{"compound": "gaseous IrMeF2", "system": "name: difluoro(methyl)iridium", "method": "ωB97X-D3(BJ)", "zero-point energy [eV]": 1.111, "lowest harmonic wavenumber [cm-1]": 112, "highest harmonic wavenumber [cm-1]": 3183}
{"compound": "gaseous ClNO2⁺", "system": "doublet, in loosely held pieces, cation of: nitryl chloride", "method": "ωB97X-D3(BJ)", "zero-point energy [eV]": 0.341}
{"compound": "gaseous TiCl3(NH3)⁻", "system": "triplet, anion of: amminetrichlorotitanium", "method": "ωB97X-D3(BJ)", "zero-point energy [eV]": 1.110, "lowest harmonic wavenumber [cm-1]": 38, "highest harmonic wavenumber [cm-1]": 3629}
{"compound": "gaseous W(NtBu)2(NMe2)⁺", "system": "singlet, cation of: bis(tert-butylimido)(dimethylamido)tungsten", "method": "ωB97X-D3(BJ)", "zero-point energy [eV]": 9.231}
{"compound": "gaseous Mn(OAc)2⁺", "system": "quintet, cation of: bis(acetato)manganese", "method": "ωB97X-D3(BJ)", "zero-point energy [eV]": 2.821}
{"compound": "gaseous IrCl3(NH2)⁻", "system": "triplet, anion of: amidotrichloroiridium", "method": "ωB97X-D3(BJ)", "remark": "a ground state's spin is unsure", "zero-point energy [eV]": 0.808, "lowest harmonic wavenumber [cm-1]": 61, "highest harmonic wavenumber [cm-1]": 3683}
{"compound": "gaseous Mo(NtBu)2H", "system": "name: bis(tert-butylimido)hydridomolybdenum", "method": "ωB97X-D3(BJ)", "zero-point energy [eV]": 7.116}
{"compound": "gaseous Ir(PMe3)⁻", "system": "singlet, anion of: (trimethylphosphine)iridium", "method": "ωB97X-D3(BJ)", "remark": "a ground state's spin is unsure; more diffuse functions might bind the anion more; the ion is at best metastable", "zero-point energy [eV]": 3.103}
{"compound": "gaseous Ru(CO)(CNMe)", "system": "name: carbonyl(methyl isocyanide)ruthenium", "method": "ωB97X-D3(BJ)", "remark": "a ground state's spin is unsure", "zero-point energy [eV]": 1.525}
{"compound": "gaseous OsS⁻", "system": "quartet, anion of: osmium monosulfide", "method": "ωB97X-D3(BJ)", "zero-point energy [eV]": 0.032, "harmonic wavenumber [cm-1]": 513}
{"compound": "gaseous Pd(hfac)⁻", "system": "singlet, anion of: (hexafluoroacetylacetonato)palladium", "method": "ωB97X-D3(BJ)", "zero-point energy [eV]": 1.779}
{"compound": "gaseous MoCl(OEt)", "system": "name: chloro(ethoxo)molybdenum", "method": "ωB97X-D3(BJ)", "zero-point energy [eV]": 1.941}
{"compound": "gaseous PHEt⁺", "system": "singlet, rearranged, cation of: ethylhydridophosphorus", "method": "ωB97X-D3(BJ)", "zero-point energy [eV]": 2.018}
{"compound": "gaseous MoO2Cl(OH)", "system": "name: chloro(hydroxo)dioxomolybdenum", "method": "ωB97X-D3(BJ)", "zero-point energy [eV]": 0.589, "lowest harmonic wavenumber [cm-1]": 164, "highest harmonic wavenumber [cm-1]": 3890}
{"compound": "gaseous OsI4⁺", "system": "doublet, cation of: osmium tetraiodide", "method": "ωB97X-D3(BJ)", "remark": "the ion may have a lower form", "zero-point energy [eV]": 0.079, "lowest harmonic wavenumber [cm-1]": 44, "highest harmonic wavenumber [cm-1]": 280}
{"compound": "gaseous Si(NHtBu)2", "system": "name: bis(tert-butylamido)silicon", "method": "ωB97X-D3(BJ)", "zero-point energy [eV]": 7.603}
{"compound": "gaseous Ta(NtBu)H3⁻", "system": "doublet, anion of: (tert-butylimido)trihydridotantalum", "method": "ωB97X-D3(BJ)", "zero-point energy [eV]": 3.857}
{"compound": "gaseous SiCl2(NEtMe)⁺", "system": "singlet, cation of: dichloro(ethylmethylamido)silicon", "method": "ωB97X-D3(BJ)", "zero-point energy [eV]": 3.190}
{"compound": "gaseous NiCpF", "system": "name: (cyclopentadienyl)fluoronickel", "method": "ωB97X-D3(BJ)", "zero-point energy [eV]": 2.342}
{"compound": "gaseous AlCl2(NEtMe)⁻", "system": "doublet, anion of: dichloro(ethylmethylamido)aluminium", "method": "ωB97X-D3(BJ)", "zero-point energy [eV]": 3.073}
{"compound": "gaseous MoH(CO)4⁺", "system": "singlet, cation of: tetracarbonylhydridomolybdenum", "method": "ωB97X-D3(BJ)", "zero-point energy [eV]": 1.124}
{"compound": "gaseous IrH(CO)3⁻", "system": "doublet, anion of: tricarbonylhydridoiridium", "method": "ωB97X-D3(BJ)", "zero-point energy [eV]": 0.847, "lowest harmonic wavenumber [cm-1]": 47, "highest harmonic wavenumber [cm-1]": 2091}
{"compound": "gaseous RhCp2", "system": "name: bis(cyclopentadienyl)rhodium", "method": "ωB97X-D3(BJ)", "zero-point energy [eV]": 4.550}
{"compound": "gaseous BMe3(PH3)", "system": "name: trimethyl(phosphine)boron", "method": "ωB97X-D3(BJ)", "zero-point energy [eV]": 3.898}
{"compound": "gaseous RhMe(CO)4⁺", "system": "doublet, cation of: tetracarbonyl(methyl)rhodium", "method": "ωB97X-D3(BJ)", "zero-point energy [eV]": 1.887}
{"compound": "gaseous P(CF3)⁺", "system": "doublet, rearranged, cation of: (trifluoromethyl)phosphorus", "method": "ωB97X-D3(BJ)", "zero-point energy [eV]": 0.387, "lowest harmonic wavenumber [cm-1]": 135, "highest harmonic wavenumber [cm-1]": 1496}
{"compound": "gaseous HfI(NMe2)3⁺", "system": "doublet, cation of: tris(dimethylamido)iodohafnium", "method": "ωB97X-D3(BJ)", "zero-point energy [eV]": 6.686}
{"compound": "gaseous SiF(NH2)3⁺", "system": "doublet, cation of: triaminofluorosilane", "method": "ωB97X-D3(BJ)", "zero-point energy [eV]": 2.248}
{"compound": "gaseous HfCl2I⁻", "system": "singlet, anion of: dichloroiodohafnium", "method": "ωB97X-D3(BJ)", "zero-point energy [eV]": 0.060}
{"compound": "gaseous ZrCl2Br⁺", "system": "singlet, cation of: bromodichlorozirconium", "method": "ωB97X-D3(BJ)", "zero-point energy [eV]": 0.099}
{"compound": "gaseous GeOCl2⁺", "system": "doublet, cation of: dichlorooxogermanium", "method": "ωB97X-D3(BJ)", "zero-point energy [eV]": 0.145}
{"compound": "gaseous AlMe2(OiPr)", "system": "name: isopropoxodimethylaluminium (DMAI)", "method": "ωB97X-D3(BJ)", "zero-point energy [eV]": 4.636}